According to PBE, a (10-10)-oriented RhCo₂ surface (space group #164) (9.0 Å thin film) has a mean density of states in a window of roughly ±0.2 eV centred on EF of 1.326 states/eV per atom, a spin polarization ratio near the Fermi energy of -44.93 % and a maximum local spin moment of 1.934 μ_B.
According to RPBE, ordered In₀.₅Ga₀.₅Sb (space group #156) (remark: doubtful: it includes the strain energy of another functional's geometry) has a formation energy from the elements of -0.10 eV/atom.